Simulation summary

Compound & Symmetry & System & Method & Remark & Result \\
\hline
orthorhombic AsCd2Cs4Mg2Sb3 & Fmm2, no. 42 & - & r2SCAN meta-GGA & - & calculated density 4.845 g cm⁻³; average nearest-neighbor distance 3.157 Å; lattice parameter a 9.714 Å; unit cell dimension b 9.759 Å; lattice parameter c 18.01 Å; average distance from As to its 4 nearest neighbors 2.798 Å \\
monoclinic I & C2, no. 5 & substitutional selenium impurity (site 3 of 4), site fraction 1/24 & r²SCAN0 & - & calculated HOMO-LUMO energy gap ΔE_HL 1.719 eV; cell spin magnetic moment 1 μ_B; largest single-site spin moment (m_max) 0.544 μ_B \\
monoclinic Ge2I6Mg & C2/m, no. 12 & two-dimensional structure, number of layers: 2 & r²SCAN+rVV10 & - & calculated band gap 2.6 eV \\
orthorhombic H2KN & P21212, no. 18 & (010) facet, 10.5 Å thick layer & r2SCAN meta-GGA & - & ionization potential 3.1 eV \\
tetragonal Al3CuPd2 & P4/mmm, no. 123 & - & PET-MAD-S 1.6 (machine-learned potential) & - & cell volume per atom 14 Å³/atom \\
S6TiZr2 & - & neutral sulfur-site vacancy (next to 2 Ti and 1 Zr) in a sheet, supercell size: 27 atoms & r2SCAN meta-GGA & - & calculated max. energy gap near E_F 1.093 eV; calculated HOMO-LUMO energy gap ΔE_HL 0.088 eV \\
tetragonal NpO4Se4Th3 & I4mm, no. 107 & - & r2SCAN meta-GGA & doubtful & DOS within ~0.4 eV of E_F 0.267 states/eV per atom; near-E_F spin polarization 86.04 % \\
orthorhombic perovskite GaO3Y & - & (100) facet, 8.3 Å thick layer & HSE06 hybrid DFT & - & calculated smallest direct gap 4.220 eV \\
Sr3In4Al2 & C2/m & (010) surface, 9.7 Å film & vdW-DF & doubtful: it includes the strain energy of another functional's geometry & surface energy γ 0.7 J/m2 \\
Nb4RhPt3 & P4/mmm & (110) surface, 7.9 Å film & r²SCAN+SOC & doubtful: it includes the strain energy of another functional's geometry & surface energy γ 2.6 J/m2 \\
tetragonal GeSc5Te4 & I4/m, no. 87 & - & optPBE-vdW & - & calculated band gap 0.0 eV \\
MnNiSn & F-43m & (110) surface, 4.1 Å film & r²SCAN+rVV10 & - & calculated band gap 0.0 eV \\